Computed values

crystal & space group & case & experimental value & method & result \\
\hline
monoclinic BiSb3SeTe5 & Cm & -1% equibiaxial strain in (001) & - & r²SCAN+D3(BJ) & lattice constant a 7.312 Å; lattice constant b 4.222 Å; lattice constant c 20.86 Å; density 6.705 g/cm³; mean distance to the nearest neighbour 3.011 Å; shortest distance from Te to its first shell of neighbours 2.980 Å \\
hexagonal NbSeTe & P-6m2 & 35% unlike-species pairs, P-6m2 ordering & - & PBE+D3(BJ) & lattice constant a 3.496 Å; lattice constant c 26.21 Å; density 7.171 g/cm³; mean distance to the nearest neighbour 2.673 Å \\
rhombohedral InGaPAs & R3m & +2% equibiaxial strain in (0001) & - & PBE & lattice constant a 4.224 Å; lattice constant c 20.09 Å; density 4.661 g/cm³; mean distance to the nearest neighbour 2.479 Å; shortest distance from Ga to its first shell of neighbours 2.386 Å; longest distance from Ga to its first shell of neighbours 2.559 Å \\
monoclinic In4AlPAs4 & Cm & -3% equibiaxial strain in (010) & - & r2SCAN & lattice constant a 13.60 Å; lattice constant b 4.312 Å; lattice constant c 10.05 Å; density 5.292 g/cm³; mean distance to the nearest neighbour 2.509 Å; shortest distance from As to its first shell of neighbours 2.413 Å \\
rhombohedral HfWTi3C5 & R3m & -1.5% equibiaxial strain in (0001) & - & PBE & lattice constant a 3.067 Å; lattice constant c 38.54 Å; density 8.978 g/cm³; mean distance to the nearest neighbour 2.175 Å; shortest distance from C to its first shell of neighbours 2.159 Å; longest distance from C to its first shell of neighbours 2.277 Å \\
GaAl2As3 & Imm2 & - & - & PBEsol & lattice constant a 4.024 Å; lattice constant b 12.06 Å; lattice constant c 5.683 Å; density 4.195 g/cm³; mean distance to the nearest neighbour 2.461 Å; shortest distance from As to its first shell of neighbours 2.460 Å \\
hexagonal La3Ag3Si2Ge & P-6 & +1% equibiaxial strain in (0001) & - & r2SCAN & lattice constant a 7.459 Å; lattice constant c 4.361 Å; density 6.867 g/cm³; mean distance to the nearest neighbour 2.929 Å; shortest distance from Si to its first shell of neighbours 2.838 Å; longest distance from Si to its first shell of neighbours 3.131 Å \\
monoclinic HfTi3O8 & Cm & -1% equibiaxial strain in (100) & - & PBEsol & lattice constant a 12.49 Å; lattice constant b 3.794 Å; lattice constant c 8.635 Å; density 5.038 g/cm³; mean distance to the nearest neighbour 1.847 Å; shortest distance from Ti to its first shell of neighbours 1.732 Å \\
hexagonal LuLaIr6B4 & P6/mmm & - & - & PBE & lattice constant a 5.472 Å; lattice constant c 6.375 Å; density 15.17 g/cm³; mean distance to the nearest neighbour 2.381 Å; shortest distance from B to its first shell of neighbours 2.216 Å; longest distance from B to its first shell of neighbours 2.272 Å \\
hexagonal AlB2N3 & P63/mmc & at a pressure of 6 GPa & - & PBE+D3(BJ) & lattice constant a 2.744 Å; lattice constant c 18.04 Å; density 2.558 g/cm³; mean distance to the nearest neighbour 1.584 Å; shortest distance from Al to its first shell of neighbours 1.584 Å; longest distance from Al to its first shell of neighbours 1.584 Å \\
rhombohedral Sb & R-3m & -1% biaxial strain in the (0001) plane & unstrained Sb (trigonal, R-3m): a = 4.31 Å; unstrained Sb (α, R-3m): density 6.68 g/cm³ & PBEsol & lattice constant a 4.281 Å; lattice constant c 11.17 Å; density 6.845 g/cm³; mean distance to the nearest neighbour 2.924 Å; shortest distance from Sb to its first shell of neighbours 2.924 Å; longest distance from Sb to its first shell of neighbours 3.283 Å \\
gamma-copper(I) iodide & - & -2% equibiaxial strain in (111) & unstrained CuI (marshite, F-43m): density 5.63 g/cm³; unstrained CuI (zincblende, F-43m): a = 6.06 Å & PBE & lattice constant a 6.061 Å; density 5.687 g/cm³; mean distance to the nearest neighbour 2.624 Å; shortest distance from I to its first shell of neighbours 2.624 Å; longest distance from I to its first shell of neighbours 2.629 Å; strain normal to the (111) plane 1.569 % \\